Calculated properties

| formula | space group | method | density of states within about 0.4 eV of the Fermi level [states/eV per atom] | energy relative to the Cm order [meV/atom] |
|---|---|---|---|---|
| TaV3B4 | Pm | r2SCAN | 0.293 | -5.110 |